DFT results

ordered PtGe₀.₅Sn₀.₅(100) (space group Pmmn) (7.9 Å thick film) was studied in MS-B86bl (remark: doubtful), where its density of states within about 0.2 eV of the Fermi energy equals 0.473 states/eV per atom.
Within HSE06, Ti₄SnPN₂(112̄0) (space group P6̄m2) (7.8 Å thick film) is found to have a density of states within about 0.2 eV of the Fermi energy of 0.392 states/eV per atom.
Within LDA, Mg₅Zn (space group R32) is found to have a density of states within about 0.2 eV of the Fermi energy of 0.359 states/eV per atom.
FePt₃Ni₄ (space group Immm) was studied in LDA, where its density of states within about 0.2 eV of the Fermi energy equals 1.220 states/eV per atom, its spin polarization near the Fermi level equals -53.64 % and its largest local magnetic moment (spin contribution) equals 3.057 Bohr magnetons.
RhSn₂(101) (space group I4/mcm) (8.5 Å thick film) was studied in PBEsol (remark: doubtful), where its density of states within about 0.2 eV of the Fermi energy equals 0.562 states/eV per atom.
Ca₃Ga₂Ge₄(010) (space group C2/m) (6.1 Å thick film) was studied in LDA (remark: doubtful: the cells may differ in a second way, such as a distortion that only some of them made, so their differences needn't come from the stated change), where its density of states within about 0.2 eV of the Fermi energy equals 0.429 states/eV per atom.
Within r2SCAN+rVV10, RuCu₂Al₃(101) (space group P4/mmm) (14.2 Å thick film) is found to have a density of states within about 0.2 eV of the Fermi energy of 0.296 states/eV per atom.
Within PBEsol, MgTaRh₂ (space group I4/mmm) is found to have a density of states within about 0.2 eV of the Fermi energy of 0.366 states/eV per atom, a Fermi velocity averaged over the Fermi surface of 5.387 10⁵ m/s, a GH of 79.11 GPa, a VRH Young's modulus of 210.3 GPa, an elastic stiffness c11 of 279.9 GPa and an elastic stiffness c12 of 149.6 GPa.
Within HSE06, YTiIr₂Al(100) (space group I4̄m2) (4.0 Å thick film) (remark: doubtful) is found to have a density of states within about 0.2 eV of the Fermi energy of 0.486 states/eV per atom.
Within r2SCAN, TiRhCu₂ (space group I4/mmm) is found to have a density of states within about 0.2 eV of the Fermi energy of 0.404 states/eV per atom and a Fermi velocity averaged over the Fermi surface of 4.019 10⁵ m/s.
Within HSE06, ThRh₂B₂C(100) (space group I4/mmm) (7.7 Å thick film) is found to have a density of states within about 0.2 eV of the Fermi energy of 0.302 states/eV per atom.
La₄RhPd(101) (space group P4/mcc) (9.5 Å thick film) was studied in WC, where its density of states within about 0.2 eV of the Fermi energy equals 1.076 states/eV per atom.
Zr₆PdIn(100) (space group I4/mmm) (8.8 Å thick film) was studied in PBEsol, where its density of states within about 0.2 eV of the Fermi energy equals 1.224 states/eV per atom.
Ti₅IrGa₂ (space group I4/mmm) was studied in HSE06, where its density of states within about 0.2 eV of the Fermi energy equals 0.448 states/eV per atom.
Within HSE06, NbW₂(010) (space group Cmmm) (13.5 Å thick film) is found to have a density of states within about 0.2 eV of the Fermi energy of 0.526 states/eV per atom.
The (100) surface of Cr2AlB2 (space group Cmmm) (5.8 Å film) was studied in r2SCAN+rVV10, where its density of states within about 0.2 eV of the Fermi energy equals 0.334 states/eV per atom, its spin polarization near the Fermi level equals 71.63 % and its largest local magnetic moment (spin contribution) equals 2.557 Bohr magnetons.